| Crystal | System | Functional | Smallest tellurium–oxygen internuclear separation (central atom to ligand) [Å] | Longest centre–ligand distance r_max(Te–O) [Å] | ∠O–Te–O [degrees] |
|---|---|---|---|---|---|
| gaseous Te(OiPr)2⁺ | doublet, cation of: diisopropoxotellurium | ωB97X-D3(BJ) | 1.857 | 1.877 | 97 |